First-principles data

1. reaction Rh(C2H4)2(acac)* → Rh(C2H4)2* + acac* on Rh(211) precovered with 11.2 H per nm², 1.78 nm² cell, acac: acetylacetonate: harmonic transition-state theory on r²SCAN+rVV10//rev-vdW-DF2 (remark: the same calculation in rev-vdW-DF2 missed its lab check on clean surfaces' barriers; the slab's lower magnetic state isn't used; may be too fast, as any rise to the separated fragments isn't counted) decadic logarithm of the forward rate coefficient in s⁻¹ at 200 °C 8.3, decadic logarithm of the forward rate coefficient in s⁻¹ at 300 °C 9.4, decadic logarithm of the forward rate coefficient in s⁻¹ at 400 °C 10.1, log10 γ (reaction probability per gas-phase collision with the surface, no blocking by the layer, 300 °C) 0.0
2. quartz (silicon dioxide) [P3221, trigonal], magnesium–germanium defect pair (Mg_Si–Ge_Si), global-minimum configuration found for each charge state: r²SCAN (remark: depends on the cell's size; its two charges lie on unlike sites or axes; not checked against measurements) d(ET − EV)/dp, 0/-1 level -16 meV/GPa, rate of change with pressure of EC − ET for the (0/-1) level 109 meV/GPa